Compound & Case & Method & Remark & Result \\
\hline
the reaction HCOOH* → CHOH* + O* on Mo(110) precovered with 10.7 F per nm² & 1.12 nm² cell & rev-vdW-DF2 & this method missed its lab check on clean surfaces' barriers; the layer rearranges into a higher form than its reference, and a lower one may exist; the layer has a lower arrangement that the search missed; the barrier may be far too high, as the top wasn't joined to the reactant; no saddle, as the path falls straight to the products & Ea along the proposed path (from the adsorbed reactant) 0.44 eV; energy at the proposed path's maximum minus that of the non-interacting adsorbed products 1.53 eV \\
MoSi2(10-11) surface reaction SiH2Cl* → SiHCl* + H* (hexagonal crystal structure, Si-terminated slab) & - & rev-vdW-DF2 & this method missed its lab check; a pose with a barely broken bond is lower; no saddle, as the path falls straight to the products & Ea along the proposed path (from the adsorbed reactant) 0.02 eV \\
the reaction SiCl3* → SiCl2* + Cl* on Rh(211) & - & optB88-vdW//rev-vdW-DF2 & the same calculation in rev-vdW-DF2 missed its lab check; no saddle was found on the path & Ea along the proposed path (from the adsorbed reactant) 0.07 eV \\
elementary step CoI* → Co* + I* on the (110) surface of CoAl with mixed Al/Co termination & - & optB88-vdW//rev-vdW-DF2 & the same calculation in rev-vdW-DF2 missed its lab check; the program warned about an electronic state; no saddle, as the path falls straight to the products & Ea along the proposed path (from the adsorbed reactant) 0.12 eV \\
elementary step Co(CH2CHCH2)* + * → Co* + CH2CHCH2* on Co(0001) & - & optB88-vdW//rev-vdW-DF2 & the same calculation in rev-vdW-DF2 missed its lab check; no saddle, as the path falls straight to the products & Ea along the proposed path (from the adsorbed reactant) 0.33 eV \\
dissociation of Ru(cyclo[C(CH2CH2)CHCHCHCHCH])(CHD)* into Ru(CHD)* and cyclo[C(CH2CH2)CHCHCHCHCH]* on the Ru(10-15) surface & chd: 1,3-cyclohexadiene & RPBE//rev-vdW-DF2 & a bond is so stretched that an adsorbate may be little more than its pieces; no saddle, and the path may rise further; the top lies below the separated reactants or products & Ea along the proposed path (from the adsorbed reactant) -0.04 eV \\
*Al(CH3)3 decomposition to *Al(CH3)2 + *CH3 over the Al-terminated (100) facet of RuAl already covered by 22.3 Ru adatoms per nm² & 1.07 nm² cell & r2SCAN+rVV10//rev-vdW-DF2 & the same calculation in rev-vdW-DF2 missed its lab check on clean surfaces' barriers; the program warned about an electronic state; an adsorbed state may be short-lived; it may split as it lands; the layer is metastable; no saddle was found on the path & Ea along the proposed path (from the adsorbed reactant) 0.07 eV \\
the reaction Ir(CH3C(CH2)CH3)(CO)3* → Ir(CO)3* + CH3C(CH2)CH3* on Al/Ir-terminated IrAl(110) & - & optB88-vdW//rev-vdW-DF2 & the same calculation in rev-vdW-DF2 missed its lab check; no saddle, and the path may rise further & Ea along the proposed path (from the adsorbed reactant) 0.10 eV \\